DFT results

With LDA, we obtain for dilute Sb in Cu (355 °C) a solute-vacancy binding energy of 0.597 eV, an exchange barrier of 0.490 eV, an activation energy of the solute's diffusion of 1.66 eV and a log10 of the solute's D in cm²/s of -15.37.